Computed values

| compound | space group | case | functional | remark | result |
|---|---|---|---|---|---|
| GaAlPSb | R3m, no. 160 | substitutional germanium impurity at the phosphorus site, 1/7 substitution | DFT (r2SCAN) | doubtful: it includes the strain energy of another functional's geometry | energy of substitution 1.05 eV |
| Ga3AlAs3Sb | Cm, no. 8 | (010) face, 8.2 Å thick layer | rSCAN | - | theoretical band gap Eg 1.15 eV |
| CrB4 | Pnnm | (010) surface, 10.9 Å film | DFT (r2SCAN) | - | work function φ 5.97 eV |
| B2NP | R3m, no. 160 | (11-20) face, 5.8 Å thick layer | PW91 | doubtful: it includes the strain energy of another functional's geometry | γ_surf 0.02 J/m² |
| LiAlO2 | P41212 | (001) surface, 7.8 Å film | DFT-LDA | - | EA 2.86 eV |
| Ti2Ag | I4/mmm, no. 139 | (110) face, 4.0 Å thick layer | PET-OMAD-S (machine-learned potential) | - | γ_surf 1.76 J/m² |
| MgCd5S3Te3 | Pm, no. 6 | - | HSE06@PBE | - | theoretical widest band gap in the vicinity of the Fermi level 1.295 eV; theoretical electronic gap between occupied and empty levels 1.295 eV |
| Li2NiIn | F-43m, no. 216 | neutral antisite indium on the lithium sublattice (next to 4 In and 4 Li), supercell of 32 atoms | DFT (PBEsol) | - | average displacement of first-nearest-neighbor atoms away from the defect site 0.114 Å; maximum host-atom displacement 0.135 Å |